DFT results

Crystal & Symmetry & Method & Enthalpy of formation [eV/atom] \\
\hline
AuLaOS & P4/nmm & DFT (r2SCAN) & -2.1 \\
MnV$_{3}$Ta$_{2}$ & R$\bar{3}$m & hybrid DFT (HSE06) & 0.0 \\
NiTi$_{3}$ & Pm$\bar{3}$n & DFT (r2SCAN) & -0.2 \\
Cu$_{4}$TiMg & F$\bar{4}$3m & RPA@r2SCAN & -0.1 \\
potassium hexachloroplumbate (K$_{2}$PbCl$_{6}$) & P$\bar{3}$m1 & r2SCAN+rVV10 & -1.5 \\
Zn3Al3SbAs2Se3 & Cm & DFT (PBEsol) & -0.5 \\
Mo$_{4}$Ta$_{2}$C$_{3}$N$_{3}$ & P3m1 & rMS-RPBEl & -0.2 \\
CuRhMo & Imm2 & DFT (PBEsol) & -0.1 \\